First-principles data

* fcc platinum(100)/tetragonal silver hexafluorotantalate (001), fit 3: r2SCAN+rVV10 shortest distance across the interface 2.51 Å, interface dipole -0.286 eV
* fcc palladium(100)/rhombohedral ScAlCO(01-12): r2SCAN+rVV10 shortest distance across the interface 2.10 Å, interface dipole 1.64 eV
* Fm-3m NbN(100) on P4/nmm LaOCl(001): r2SCAN+rVV10 shortest distance across the interface 3.00 Å, interface dipole 0.0541 eV
* face-centered cubic silver(111)/orthorhombic gold(III) oxide (010): r2SCAN+rVV10 shortest distance across the interface 2.24 Å, interface dipole -2.04 eV
* P63/mmc Cr2AlC(0001) on I41/amd In2S3(001): r2SCAN+rVV10 shortest distance across the interface 2.24 Å, interface dipole -0.399 eV
* trigonal Ti3O(0001)/rhombohedral indium monoselenide (0001): r2SCAN+rVV10 shortest distance across the interface 2.45 Å, interface dipole -0.654 eV
* rhombohedral nickel subsulfide (10-11)/rhombohedral Ca2PI(10-14): r2SCAN+rVV10 shortest distance across the interface 2.23 Å, interface dipole 1.09 eV
* fcc gold(111)/β-TeO3(01-12), fit 4: r2SCAN+rVV10 shortest distance across the interface 2.13 Å, interface dipole -3.85 eV
* Pnma NiGe(011) on R-3m MgB9N(10-11): r2SCAN+rVV10 shortest distance across the interface 2.00 Å
* cubic niobium nitride (100)/cubic carbon(100): r2SCAN+rVV10 shortest distance across the interface 1.51 Å, interface dipole -3.01 eV
* trigonal zirconium ditelluride (0001)/X1-La2SiO5(10-1): r2SCAN+rVV10 shortest distance across the interface 2.92 Å, interface dipole 0.0388 eV
* hexagonal Mo2GaC(0001)/cubic hafnium oxide (111): r2SCAN+rVV10 shortest distance across the interface 2.15 Å, interface dipole 0.0866 eV
* Cmcm HfSi2(021) on Cmc21 BaMgF4(010): r2SCAN+rVV10 shortest distance across the interface 2.08 Å, interface dipole 0.679 eV
* hexagonal manganese arsenide (10-10)/tetragonal AlInP2(001) [zincblende (100)]: r2SCAN+rVV10 shortest distance across the interface 2.38 Å, interface dipole 0.659 eV
* hexagonal PtSb(10-11)/tetragonal tin dioxide (110), fit 2: r2SCAN+rVV10 shortest distance across the interface 2.07 Å, interface dipole -1.42 eV
* Td-WTe2(001)/tetragonal HgCdTe2(100) [zincblende (110)]: r2SCAN+rVV10 shortest distance across the interface 3.56 Å, interface dipole -0.109 eV